Calculated properties

When ordered Ta0.2Nb0.8N (space group No. 166) is calculated with r2SCAN+rVV10, the density of states within about 0.2 eV of the Fermi energy is 0.471 states/eV per atom.

When Ag1 N1 Pb1 (space group No. 186) (on the lattice of AgSnN) is calculated with DFT (PBE) (remark: doubtful), the density of states within about 0.2 eV of the Fermi energy is 0.070 states/eV per atom.

We ran DFT-LDA on Co2Ni2SiGe3 (space group Pm) (-2% uniaxial strain along [010]) and found that its density of states within about 0.2 eV of the Fermi energy is 0.374 states/eV per atom, its strain energy per atom is 0.773 meV atom⁻¹ and its stress along the uniaxial loading direction (positive for tension) is -1.180 GPa.

When Hf1 Mo2 N3 (space group No. 71) is calculated with DFT (PBEsol), the density of states within about 0.2 eV of the Fermi energy is 0.455 states/eV per atom.

We ran DFT (PBEsol) on Bi1 In1 N4 Sc2 (space group No. 123) and found that its density of states within about 0.2 eV of the Fermi energy is 0.130 states/eV per atom, its modulus of rigidity (Hill average) is 99.37 GPa, its VRH-averaged elastic modulus E is 249.2 GPa, its C11 is 320.5 GPa, its C12 is 99.56 GPa and its C13 is 97.37 GPa.

When Ir1 Mn3 (space group No. 194) is calculated with DFT (PBE), the density of states within about 0.2 eV of the Fermi energy is 1.108 states/eV per atom.

We ran DFT (PBE) on HfTiVN3 (space group P3m1) (on the lattice of HfTiNbN3) and found that its density of states within about 0.2 eV of the Fermi energy is 0.551 states/eV per atom.

We ran DFT-LDA on Nb1 Si6 Ta2 (space group No. 12) and found that its density of states within about 0.2 eV of the Fermi energy is 0.295 states/eV per atom.

When Al1 O3 V1 (space group No. 155) is calculated with DFT (PBE), the density of states within about 0.2 eV of the Fermi energy is 0.508 states/eV per atom, the spin polarization near EF is 100 % and the largest on-site spin moment is 2.145 μ_B.

When C1 Cu3 Te1 (space group No. 38) is calculated with r2SCAN meta-GGA, the density of states within about 0.2 eV of the Fermi energy is 0.467 states/eV per atom.

When C2 N3 Nb3 Ta2 (space group No. 38) (+2% biaxial strain in the (001) plane, other dimensions held) is calculated with LAK, the density of states within about 0.2 eV of the Fermi energy is 0.511 states/eV per atom.

We ran DFT-LDA on Ag4 Cd2 Mg1 Sn1 (space group No. 166) and found that its density of states within about 0.2 eV of the Fermi energy is 0.241 states/eV per atom.

We ran DFT (PBEsol) on Hf3 Pt1 (space group No. 194) and found that its density of states within about 0.2 eV of the Fermi energy is 1.047 states/eV per atom.

When S6 Sn2 V1 (space group No. 164) is calculated with DFT-LDA, the density of states within about 0.2 eV of the Fermi energy is 0.323 states/eV per atom, the spin polarization near EF is 84.16 % and the largest on-site spin moment is 1.073 μ_B.

We ran revPBE+D3(BJ) on hcp aluminum (space group No. 194) and found that its density of states within about 0.2 eV of the Fermi energy is 0.395 states/eV per atom and its mean magnitude of the group velocity on the Fermi surface is 14.71 10⁵ m/s.

We ran GFN1-xTB (tight binding) on R8 Ge (space group R-3) (+1% biaxial strain in the (0001) plane) and found that its density of states within about 0.2 eV of the Fermi energy is 0.092 states/eV per atom, its strain energy per atom is 1.736 meV atom⁻¹ and its mean biaxial stress (tension positive) is 1.197 GPa.

When Bi1 In2 Sb1 (space group No. 99) (+2.4% biaxial strain in the (110) plane) is calculated with LDA (VWN) (remark: doubtful), the density of states within about 0.2 eV of the Fermi energy is 0.316 states/eV per atom.

We ran DFT-LDA on NbAg2 (space group I4/mmm) (at 9 GPa) and found that its density of states within about 0.2 eV of the Fermi energy is 0.650 states/eV per atom and its mean magnitude of the group velocity on the Fermi surface is 5.787 10⁵ m/s.

We ran RPBE on N3 Ti1 V1 Zr1 (space group No. 156) (+4.5% shear strain between [11-20] and [0001]) and found that its density of states within about 0.2 eV of the Fermi energy is 0.508 states/eV per atom.

We ran PBE+D3(BJ) on C1 S2 Ti2 (space group No. 139) (+0.5% biaxial strain in the (001) plane) (remark: doubtful) and found that its density of states within about 0.2 eV of the Fermi energy is 0.263 states/eV per atom.

We ran rev-vdW-DF2 on PbGe2SnTe5 (space group P3m1) and found that its density of states within about 0.2 eV of the Fermi energy is 0.498 states/eV per atom.

When Ag1 Cu1 Pd1 Sn1 (space group No. 160) (at 9 GPa) is calculated with DFT (PBEsol), the density of states within about 0.2 eV of the Fermi energy is 0.314 states/eV per atom.

When D03 triiron silicide is calculated with DFT (PBEsol), the density of states within about 0.2 eV of the Fermi energy is 0.796 states/eV per atom, the mean magnitude of the group velocity on the Fermi surface is 2.440 10⁵ m/s, the spin polarization near EF is -5.09 % and the largest on-site spin moment is 2.526 μ_B. Measurements on it find an ordered moment of 2.3 μB (DO3, for Fe, B site, neutron diffraction).

When stannite-type CFTSe is calculated with MS2, the density of states within about 0.2 eV of the Fermi energy is 0.133 states/eV per atom, the spin polarization near EF is 19.71 % and the largest on-site spin moment is 3.254 μ_B.

When Mo3 N2 Ti1 (space group No. 44) is calculated with DFT-LDA, the density of states within about 0.2 eV of the Fermi energy is 0.389 states/eV per atom.

We ran TPSS on Hf2VCN2 (space group P3m1) and found that its density of states within about 0.2 eV of the Fermi energy is 0.391 states/eV per atom.

When Nb1 Si4 W1 (space group No. 12) (-1.5% uniaxial strain along [010]) is calculated with rev-vdW-DF2, the density of states within about 0.2 eV of the Fermi energy is 0.271 states/eV per atom.

We ran DFT (PBEsol) on Fe1 La2 Mn1 O6 (space group No. 148) (remark: not the ground state) and found that its density of states within about 0.2 eV of the Fermi energy is 0.314 states/eV per atom, its spin polarization near EF is -99.86 % and its largest on-site spin moment is 3.578 μ_B.

We ran r2SCAN meta-GGA on cubic strontium ferrate(IV) and found that its density of states within about 0.2 eV of the Fermi energy is 0.162 states/eV per atom, its spin polarization near EF is 17.88 %, its modulus of rigidity (Hill average) is 104.6 GPa, its VRH-averaged elastic modulus E is 256.9 GPa, its C11 is 278.3 GPa and its C12 is 96.83 GPa.

When HfN (hafnium nitride) (space group No. 194) is calculated with DFT (PBE), the density of states within about 0.2 eV of the Fermi energy is 0.265 states/eV per atom.

We ran r2SCAN meta-GGA on ordered PtGe0.5Si0.5 (space group No. 123) and found that its density of states within about 0.2 eV of the Fermi energy is 0.437 states/eV per atom and its mean magnitude of the group velocity on the Fermi surface is 6.907 10⁵ m/s.

When Ge1 Si1 Ta1 Zr1 (space group No. 47) (at 12 GPa) is calculated with DFT-LDA, the density of states within about 0.2 eV of the Fermi energy is 0.429 states/eV per atom.